Simulation summary

r2SCAN+rVV10 predicts that RbKHg2As2 (P-3m1, no. 164) has an interband ε2 (3 eV) of 13 and an interband ε2 (5 eV) of 3.9.
r²SCAN gives Hf2Zr3Rh3 (Immm, no. 71) an interband ε2 (3 eV) of 13 and an interband ε2 (5 eV) of 11.
r²SCAN predicts that CaCuGe2 (Cmcm, no. 63) has an interband ε2 (0.5 eV) of 30, an interband ε2 (0.75 eV) of 24, an interband ε2 (1 eV) of 18, an interband ε2 (1.25 eV) of 17, an interband ε2 (1.5 eV) of 15 and an interband ε2 (2 eV) of 11.
r²SCAN predicts that Ti4CO (I4_1md, no. 109) has an interband ε2 (0.5 eV) of 56, an interband ε2 (0.75 eV) of 31, an interband ε2 (1 eV) of 26, an interband ε2 (1.25 eV) of 22, an interband ε2 (1.5 eV) of 20 and an interband ε2 (2 eV) of 20.
r²SCAN gives SrPdZrS3 (P21/m) an interband ε2 (0.5 eV) of 8.8, an interband ε2 (0.75 eV) of 2.0, an interband ε2 (1 eV) of 2.8, an interband ε2 (1.25 eV) of 2.0, an interband ε2 (1.5 eV) of 1.7 and an interband ε2 (2 eV) of 2.8.
r²SCAN predicts that Ca2Pd2Si (Fdd2, no. 43) has an interband ε2 (0.5 eV) of 64, an interband ε2 (0.75 eV) of 50, an interband ε2 (1 eV) of 40, an interband ε2 (1.25 eV) of 26, an interband ε2 (1.5 eV) of 19 and an interband ε2 (2 eV) of 13.
r²SCAN gives TaCo2B2 (P2_1/m, no. 11) an interband ε2 (0.5 eV) of 55, an interband ε2 (0.75 eV) of 32, an interband ε2 (1 eV) of 27, an interband ε2 (1.25 eV) of 35, an interband ε2 (1.5 eV) of 41 and an interband ε2 (2 eV) of 25.
r²SCAN predicts that Sr2AgSi3 (Fmmm, no. 69) has an interband ε2 (3 eV) of 13 and an interband ε2 (5 eV) of 7.2.